Computed values

| crystal | space group | case | theory | calculated energy gap [eV] | measured |
|---|---|---|---|---|---|
| orthorhombic K₅PS₄Cl₂ | Amm2, #38 | constrained to the Ag₅PS₄Cl₂ lattice | GGA-PBE | 1.93 | - |
| theta-TaN | - | under biaxial strain of +1.5% in the (0001) plane, other dimensions fixed | GGA-PBE | 0.00 | unstrained TaN (ε, hexagonal, P-62m): band gap 0 eV (a metal, no gap) |
| MnTa2O6 | P42/mnm | on the lattice of MgTa2O6 | r²SCAN | 1.14 | - |
| CsZrCl3 | P63/mmc | - | PW91 | 0.00 | - |
| rhombohedral Al₂AsSb | R3m, #160 | (0001) plane strained biaxially by -0.75% | PBE+D3(BJ) | 0.55 | - |
| hexagonal BN | - | -3% [1-100] uniaxial strain | HSE06@PBE | 4.88 | unstrained BN (hexagonal, P63/mmc): band gap 6.0 eV |
| Suzuki-type Li₆MgBr₈ | Fm-3m, #225 | - | HSE06@PBE | 5.98 | - |
| orthorhombic Sr₂Zr₂OSe₅ | Amm2, #38 | 3 GPa | GGA-PBE | 0.00 | - |